First-principles data

PbY2O2 [I4/mmm], temperature: 1200 / PET-MAD / thermal expansion anisotropy (α_max − α_min along the cell axes) from 300 K to 1200 K in MD with a universal potential 13.6 ppm/K